Computed values

tetragonal La2ThAlC [P4/mmm] by DFT-PBEsol → density 6.94 g/cm³, energy above competing phases 109 meV/atom, states at Fermi level 0.69 per eV per atom
monoclinic silicon disulfide [C2/c] by DD-r2SCANH → excess of the least direct gap over the band gap by DD-r2SCANH 0.22 eV